| formula | symmetry | case | functional | remark | result |
|---|---|---|---|---|---|
| CsLaO2 | R-3m | - | r²SCAN+rVV10 | - | formation energy -2.87 eV/atom |
| V2Pd | Fmmm | - | r²SCAN | - | density 8.38 g/cm³; energy above competing phases 42 meV/atom; cohesive energy 4.62 eV/atom; states at Fermi level 0.97 per eV per atom |
| Rb2SiTe3 | C2/m | - | HSE06 | - | computed least direct gap 1.71 eV |
| LiIr3Ge2 | Pnma | (101) surface | r²SCAN | - | surface energy 1.39 J/m2 |
| Y12AuTa3O28 | P2 | - | r²SCANh | - | magnetic moment 0.00 μB/atom |
| PdBe | Pnma | - | r²SCAN, harmonic | - | lowest optical phonon at Γ (negative if imaginary) by r2SCAN 127 cm⁻¹; highest phonon at Γ without the LO shift by r2SCAN 573 cm⁻¹; lowest phonon among the waves that double the cell (negative if imaginary) by r2SCAN 80 cm⁻¹; most imaginary phonon (negative, or 0 if there is none) by r2SCAN 0 cm⁻¹; top of the phonon spectrum by r2SCAN 630 cm⁻¹; mean phonon frequency by r2SCAN 298 cm⁻¹ |
| Zn5SbO7F | Imm2 | - | HSE06 | - | computed least direct gap 3.11 eV; density 6.04 g/cm³; energy above competing phases 17 meV/atom |
| ScTe2 | Immm | - | r²SCAN+rVV10 | - | volume 27.0 Å³/atom |
| CsPr3Ru4Ir4Sn2Si6 | P-4m2 | - | r²SCAN | - | density 8.74 g/cm³; energy above competing phases 58 meV/atom; states at Fermi level 0.35 per eV per atom |
| Al3SbTe2Se | Pca21 | - | r²SCAN+rVV10 | with spin-orbit coupling | energy above competing phases 31 meV/atom |
| Ba3(O2)7 | C2/m | - | r²SCAN+rVV10 | - | formation energy -1.14 eV/atom |
| ordered ZnTe0.5Se0.5 | R3m | point defect H_{i} | r²SCAN+rVV10, against HSE06's band edges | - | defect's donor level, below the conduction-band bottom 0.72 eV; defect's acceptor level, above the valence-band top 0.82 eV; defect's deepest level, from the nearer band edge 0.72 eV; formation energy of interstitial H⁺ at the valence-band top 1.43 eV |